First-principles data

We ran PET-OMAD-S+D3(BJ) (machine-learned potential) on PtS2 (platinum sulfide) (P63mc) (+1.6% biaxial strain parallel to (0001), zero out-of-plane strain) (remark: doubtful: it relaxed to a cell whose proportions differ from the given one's by over 8%) and found that its strain energy per atom is 6.394 meV atom⁻¹ and its half-trace of the in-plane stress tensor (compression negative) is 3.603 GPa.